HfPtSe<sub>3</sub>Te (space group Pm) was studied in DFT (LDA), where its average DOS within approximately ±0.4 eV of the Fermi level equals 0.243 states/eV per atom.
CoRu<sub>3</sub> (space group Pm-3m) was studied in AM05, where its average DOS within approximately ±0.4 eV of the Fermi level equals 1.178 states/eV per atom.
Cu<sub>3</sub>Sn<sub>4</sub>O<sub>12</sub> (space group Im-3) was studied in SCAN, where its average DOS within approximately ±0.4 eV of the Fermi level equals 0.216 states/eV per atom, its spin polarization near the Fermi level equals 98.49 % and its largest local spin magnetic moment μ<sub>spin</sub> equals 0.265 μ_B.
Within DFT-PBEsol, Ta substituting for W (site 3 of 4) in W7Mo (space group C2/m) (1 in 21) is found to have an average DOS within approximately ±0.4 eV of the Fermi level of 0.478 states/eV per atom.
Within DFT-r2SCAN, a Sn atom occupying a Mo lattice site (Sn<sub>Mo</sub>) (site 1 of 2) in TaMoN<sub>2</sub> (space group P-3m1) (site fraction 1/8) is found to have an average DOS within approximately ±0.4 eV of the Fermi level of 0.382 states/eV per atom.
Within revPBE, TaNb2Co3Ge2Si (space group Amm2) (remark: doubtful: the average over energy may be far from the value at the Fermi level itself, and can even change the other way) is found to have an average DOS within approximately ±0.4 eV of the Fermi level of 0.802 states/eV per atom.
TaVN2 (space group Cm) was studied in revPBE (remark: doubtful), where its average DOS within approximately ±0.4 eV of the Fermi level equals 0.238 states/eV per atom.
Within DFT (LDA), a neutral vacancy on the Te sublattice (V<sub>Te</sub>) in Hf<sub>2</sub>ZrS<sub>5</sub>Te (space group P3m1) (calculated in a cell of 36 atoms) is found to have an average DOS within approximately ±0.4 eV of the Fermi level of 0.259 states/eV per atom.